Simulation summary

An O atom (bonded to 2 Ga and 2 Zn; 2.78 Å from the defect) at an O vacancy holding two H (charge +2; as one H on metal and a hydroxyl; the missing O was bonded to 1 In, 1 Ga and 2 Zn; nearest metals Ga at 1.9 Å, Zn at 2.1 Å, Zn at 2.5 Å, In at 2.6 Å and Ga at 3.5 Å) in a-InGaZnO$_4$ cooled at a rate of 3 × 10¹² K/s was studied in HSE06 on r2SCAN geometries (remark: such values missed their lab check; a learned potential made the glass; includes a lasting rearrangement of the glass), where its NQCC C_Q for ¹⁷O equals 4.91 MHz.